DFT results

hybrid DFT (HSE06) run on Ca4Zn2As2Te3 (P-3m1) finished: computed electronic band gap = 1.07 eV
HSE06+D3 run on CdHfO3 (R-3) finished: computed electronic band gap = 4.71 eV
hybrid DFT (HSE06) run on MgAl3As3Te (P3m1) finished: computed electronic band gap = 1.19 eV
DFT (r2SCAN) run on BaGa4O7 (P312) finished: computed electronic band gap = 3.82 eV
r²SCANh run on MoIn26SnP26 (F-43m) finished: computed electronic band gap = 0.60 eV
hybrid DFT (HSE06) run on CdInBr3 (Cmcm) finished: computed electronic band gap = 3.18 eV
DFT (r2SCAN) run on CrIrAu (P4/nmm) finished: computed electronic band gap = 0.00 eV
hybrid DFT (HSE06) run on Ba3Cu2O5 (Immm) finished: computed electronic band gap = 2.28 eV